First-principles data

## Mg/O co-doped cubic GaN (10^16.2 cm⁻³ Mg, 10^16.4 cm⁻³ O) annealed at 975 °C after growth at 1200 °C, anion share 1 and a hydrogen pressure of 10^0 bar
Our DFT code (r²SCAN) results
remark: hydrogen from H2 or its compound with the anion, whichever gives it the lower chemical potential
Fermi level at room temperature: 1.78 eV
acceptor level above the valence band maximum: 0.127 eV

## ZnO, doped with 10^15 cm⁻³ Li, grown at 950 °C with anion share 1 and 10^0 bar of hydrogen, annealed at 950 °C
VASP (PBEsol with hybrid band edges) results
remark: hydrogen from H2 or its compound with the anion, whichever gives it the lower chemical potential
Fermi level at room temperature: 1.42 eV
log10 of the solubility limit in cm⁻³: 20.49
dopant supersaturation: -1.46 eV

## aluminum-doped GeO2 with a dopant concentration of 10^15 cm⁻³, annealed at 950 °C after growth at 950 °C, an anion share of 1 and a hydrogen partial pressure of 10^0 bar
HSE (33% exact exchange) defect energies in mass-action equations results
remark: hydrogen from H2 or its compound with the anion, whichever gives it the lower chemical potential
Fermi level at room temperature: 0.510 eV
dopant supersaturation: -1.63 eV